DFT results

Formula  Method  200 °C forward rate constant, log10(k/s⁻¹)  300 °C forward rate constant, log10(k/s⁻¹)  400 °C forward rate constant, log10(k/s⁻¹)  log10 of the reverse rate constant in s⁻¹ at 300 °C, per site at unit coverages  Base-10 logarithm of the reactive sticking coefficient at 300 °C
CH₂NH(ads) → CHNH(ads) + H(ads) on NiSi(111) with mixed Ni/Si termination  harmonic transition-state theory on RPBE//rev-vdW-DF2  5.6  7.0  8.0  8.3  0.0